Computed values

formula	system	theory	remark	core-level P 2p binding-energy shift (relative to the perfect crystal) [eV]
GaP	interstitial H next to Te on the P site, charge 0, atom: P with 4 Ga at 2.34 to 2.36 Å, 2.9 Å from the defect	HSE06 ΔSCF on r²SCAN geometries	such values missed their lab check, which had only other elements; one k-point can split like atoms by about 0.3 eV	-0.18